Calculated properties

At the LDA level, gallium arsenide (GaAs) (applied [110]–[001] shear of +4.5%) shows an energy relative to the unstrained cell of 8.030 meV/atom and a shear stress of 2.538 GPa.
According to PBEsol, CdZnSSe (space group P3m1) (+1% (0001) biaxial strain) has an energy relative to the unstrained cell of 1.506 meV/atom and a mean in-plane stress, positive in tension of 1.010 GPa.